Crystal; System; Functional; Remark; Result
titanium impurity at the Σ5 (210)[001] symmetric tilt boundary in fcc iridium; substituting for Ir, 3.03 solute atoms per nm²; r2SCAN + Landauer transport; "this method missed its lab check on pure metals' clean boundaries; may not be converged"; "additional specific resistance due to the solute 0.226 fΩ m²; ASR (area-specific resistance) 0.681 fΩ m²; mean probability of electron backscattering at the interface 58.3 %; Landauer conductance per unit area 0.8549 ×10¹⁵ S/m²"
Cl substituting for Co at the Σ3 (112)[1-10] symmetric tilt grain boundary in fluorite CoSi2; 0.96 solute atoms per nm²; PBEsol + Landauer transport; "the same calculation in r2SCAN missed its lab check on pure metals' clean boundaries; may not be converged"; "additional specific resistance due to the solute 0.34 fΩ m²; ASR (area-specific resistance) 1.94 fΩ m²; mean probability of electron backscattering at the interface 61.4 %; Landauer conductance per unit area 0.3157 ×10¹⁵ S/m²"
Si segregated to the Σ11 (113)[1-10] symmetric tilt GB in face-centred cubic Cu; substituting for Cu, 4.72 solute atoms per nm²; r2SCAN + Landauer transport; "this method missed its lab check on pure metals' clean boundaries; may not be converged"; "additional specific resistance due to the solute 0.191 fΩ m²; ASR (area-specific resistance) 0.256 fΩ m²; mean probability of electron backscattering at the interface 22.5 %; Landauer conductance per unit area 0.8791 ×10¹⁵ S/m²"
Si solute at the (11-22)[1-100] STGB in hcp Ru; substituting for Ru, 1.06 solute atoms per nm²; LAK + Landauer transport; "the same calculation in r2SCAN missed its lab check on pure metals' clean boundaries; may not be converged"; "additional specific resistance due to the solute 0.089 fΩ m²; ASR (area-specific resistance) 0.482 fΩ m²; mean probability of electron backscattering at the interface 44.8 %; Landauer conductance per unit area 0.9295 ×10¹⁵ S/m²"
Cl substituting for Si at the (131) twin boundary in C54 TiSi₂; 1.37 solute atoms per nm², with a the shortest axis and c the longest; LAK + Landauer transport; "the same calculation in r2SCAN missed its lab check on pure metals' clean boundaries; may not be converged"; "additional specific resistance due to the solute 0.020 fΩ m²; ASR (area-specific resistance) 1.93 fΩ m²; mean probability of electron backscattering at the interface 54.8 %; Landauer conductance per unit area 0.2839 ×10¹⁵ S/m²"
B at the Σ3 (111)[1-10] symmetric tilt grain boundary in bcc W; interstitial, 1.44 solute atoms per nm²; PBEsol + Landauer transport; "the same calculation in r2SCAN missed its lab check on pure metals' clean boundaries; may not be converged"; "additional specific resistance due to the solute -0.090 fΩ m²; ASR (area-specific resistance) 1.32 fΩ m²; mean probability of electron backscattering at the interface 55.1 %; Landauer conductance per unit area 0.4169 ×10¹⁵ S/m²"
Cl in bcc Mo (at the Σ3 (110) twist GB); substituting for Mo, 2.37 solute atoms per nm²; LAK + Landauer transport; "the same calculation in r2SCAN missed its lab check on pure metals' clean boundaries; the solute changed the boundary's structure; may not be converged"; "additional specific resistance due to the solute 0.4 fΩ m²; ASR (area-specific resistance) 1.19 fΩ m²; mean probability of electron backscattering at the interface 57.0 %; Landauer conductance per unit area 0.4783 ×10¹⁵ S/m²"
Σ5 (310)[001] symmetric tilt grain boundary of Cu3Au-type Al₃Sc with substitutional Sc on Al sites; 0.95 solute atoms per nm²; PBEsol + Landauer transport; "the same calculation in r2SCAN missed its lab check on pure metals' clean boundaries; may not be converged"; "additional specific resistance due to the solute 0.12 fΩ m²; ASR (area-specific resistance) 1.88 fΩ m²; mean probability of electron backscattering at the interface 52.2 %; Landauer conductance per unit area 0.2776 ×10¹⁵ S/m²"
O at the asymmetric 31° grain boundary (-5 -3 4)/(-3 2 1) in θ-CuAl2; lowest arrangement found, 5.44 solute atoms per nm²; r2SCAN + Landauer transport; "this method missed its lab check on pure metals' clean boundaries; the solute changed the boundary's structure"; "additional specific resistance due to the solute 0.473 fΩ m²; ASR (area-specific resistance) 1.47 fΩ m²; average electron reflection coefficient, incident from the (-5 -3 4) grain 58.9 %; average electron reflection coefficient, incident from the (-3 2 1) grain 57.6 %; Landauer conductance per unit area 0.3956 ×10¹⁵ S/m²"
Si at the Σ3 (112)[1-10] symmetric tilt grain boundary in fcc Rh; substituting for Rh, 5.65 solute atoms per nm²; r2SCAN + Landauer transport; "this method missed its lab check on pure metals' clean boundaries; the solute changed the boundary's structure; may not be converged"; "additional specific resistance due to the solute 0.213 fΩ m²; ASR (area-specific resistance) 0.580 fΩ m²; mean probability of electron backscattering at the interface 57.3 %; Landauer conductance per unit area 0.9881 ×10¹⁵ S/m²"
Cu substituting for Ru at the Σ3 (111)[1-10] symmetric tilt grain boundary in CsCl-type RuAl; 3.24 solute atoms per nm²; PBEsol + Landauer transport; "the same calculation in r2SCAN missed its lab check on pure metals' clean boundaries; the solute hardly binds there; the solute's site lies off the boundary plane; the functionals differ widely on the added resistance; may not be converged"; "additional specific resistance due to the solute 0.080 fΩ m²; ASR (area-specific resistance) 1.57 fΩ m²; mean probability of electron backscattering at the interface 68.6 %; Landauer conductance per unit area 0.4356 ×10¹⁵ S/m²"
Mg substituting for Al at the Σ3 (112)[1-10] symmetric tilt grain boundary in CsCl-type NiAl; 2.49 solute atoms per nm²; LAK + Landauer transport; "the same calculation in r2SCAN missed its lab check on pure metals' clean boundaries; may not be converged"; "additional specific resistance due to the solute 0.028 fΩ m²; ASR (area-specific resistance) 0.334 fΩ m²; mean probability of electron backscattering at the interface 25.9 %; Landauer conductance per unit area 0.7749 ×10¹⁵ S/m²"